DFT results

DFT (r2SCAN) gives an O atom (bonded to 2 Ga and 1 Zn; 3.15 Å from the defect) at interstitial H (charge +1; as a hydroxyl; nearest metals Ga at 2.3 Å, In at 2.5 Å, Zn at 2.5 Å, In at 2.8 Å and In at 3.4 Å) in a-InGaZnO4 (remark: not checked against measurements; a learned potential made the glass; includes a lasting rearrangement of the glass; without the cell's charged background, about 0.2 eV higher per unit of positive charge; with the core hole its sign may differ) an O 1s XPS binding energy shift (initial-state approximation) referenced to the mean of all O sites in the defect-free film of 0.40 eV and an initial-state O 1s core-level shift (CLS) from the same atom's binding energy in the pristine structure of -0.11 eV.
DFT (r2SCAN) gives an O atom (bonded to 3 In and 1 Zn; 3.11 Å from the defect) at interstitial H (charge -1; as H on metal; nearest metals In at 1.7 Å, In at 1.8 Å, In at 2.7 Å, Zn at 3.4 Å and Zn at 3.6 Å) in amorphous indium-zinc oxide (5:1 In:Zn) (remark: not checked against measurements; a learned potential made the glass; usually not the lowest form at this charge; without the cell's charged background, about 0.2 eV higher per unit of positive charge; with the core hole its sign may differ) an O 1s XPS binding energy shift (initial-state approximation) referenced to the mean of all O sites in the defect-free film of 0.32 eV and an initial-state O 1s core-level shift (CLS) from the same atom's binding energy in the pristine structure of 0.00 eV.
DFT (r2SCAN) predicts that an O atom (bonded to 1 In and 2 Ga; 2.76 Å from the defect) at interstitial H (charge -1; as H on metal; nearest metals Zn at 1.6 Å, Ga at 1.8 Å, Ga at 2.4 Å, Ga at 2.8 Å and Ga at 2.9 Å) in In-Ga-Zn oxide (amorphous, 1:4:1 metal atomic ratio) (remark: not checked against measurements; a learned potential made the glass; usually not the lowest form at this charge; includes a lasting rearrangement of the glass; without the cell's charged background, about 0.2 eV higher per unit of positive charge; with the core hole its sign may differ) has an O 1s XPS binding energy shift (initial-state approximation) referenced to the mean of all O sites in the defect-free film of 0.01 eV and an initial-state O 1s core-level shift (CLS) from the same atom's binding energy in the pristine structure of -0.12 eV.
DFT (r2SCAN) gives an O atom (bonded to 3 In; 3.48 Å from the defect) at an O vacancy holding one H (charge -1; as H on metal; the missing O was bonded to 1 In, 1 Ga and 1 Zn; nearest metals Ga at 1.5 Å, Zn at 1.9 Å, In at 2.0 Å, Zn at 3.4 Å and Zn at 3.7 Å) in In-Ga-Zn oxide (amorphous, 2:1:2 metal atomic ratio) (remark: not checked against measurements; a learned potential made the glass; it may ionize in a larger cell; metals trap two of the electrons, and in HSE06 such forms are almost never as stable as charge +1; without the cell's charged background, about 0.2 eV higher per unit of positive charge; with the core hole its sign may differ) an O 1s XPS binding energy shift (initial-state approximation) referenced to the mean of all O sites in the defect-free film of -0.78 eV and an initial-state O 1s core-level shift (CLS) from the same atom's binding energy in the pristine structure of -0.08 eV.